With PBE, we obtain for the (110) surface of SrMgScCd [P4mm] (7.8 Å film) a work function of 3.03 eV. With PBEsol, we obtain for a neutral Sn vacancy in Mg2SnGeO6 [R3] (40-atom cell, from the pure elements) a formation energy of 10.72 eV. With PBEsol, we obtain for PbSnGe2Se4 [P4/mmm] a heat of formation of -0.30 eV atom⁻¹. Calculations on a neutral As vacancy (site 2 of 2) in In3PAs2 [P3m1] (24-atom cell) with PBE (remark: doubtful: the moment doesn't fit the electron count, so bands are partly filled on this k-mesh) yield a total magnetization of the cell of 0.776 Bohr magnetons and a max. atomic spin moment m_s of 0.056 Bohr magnetons.